DFT results

Compound  Symmetry  System  Functional  Result
3C-SiC  F-43m  -0.5% (111) biaxial strain  MACE-MPA-0 (machine-learned potential)  strain energy 0.944 meV atom⁻¹; average in-plane stress (tensile positive) -2.883 GPa
In2 N4 Sc1 Y1  P4mm  -3% strain applied along the [001] axis  DFT-PBEsol  strain energy 9.152 meV atom⁻¹; uniaxial stress (tension positive) -8.026 GPa
rock-salt BaO  Fm-3m  +2.4% biaxial strain in the (001) plane  r²SCAN+D4  strain energy 9.578 meV atom⁻¹; average in-plane stress (tensile positive) 3.043 GPa
Ac1 Cs1 Se1 Te1  R3m  -1.6% strain applied along the [0001] axis  DFT (r2SCAN)  strain energy 1.176 meV atom⁻¹; uniaxial stress (tension positive) -0.549 GPa
Ba2 F1 O3 Sc1  P4/nmm  -2.4% [001] uniaxial strain, lateral dimensions fixed  DFT-PBEsol  strain energy 4.362 meV atom⁻¹; uniaxial stress (tension positive) -3.726 GPa
Ag1 Cu1 In2 Ni2  P3m1  -3% (11-20) biaxial strain  SevenNet-l3i5 (machine-learned potential)  strain energy 11.31 meV atom⁻¹; average in-plane stress (tensile positive) -4.109 GPa
P1 Ta1  I4<sub>1</sub>md  +1.6% (001) biaxial strain  DFT-PBEsol  strain energy 9.947 meV atom⁻¹; average in-plane stress (tensile positive) 6.411 GPa
ordered Sr<sub>2</sub>AsCl<sub>0.5</sub>Br<sub>0.5</sub>  P2/m  -1% (100) biaxial strain  rev-vdW-DF2  strain energy 1.308 meV atom⁻¹; average in-plane stress (tensile positive) -0.661 GPa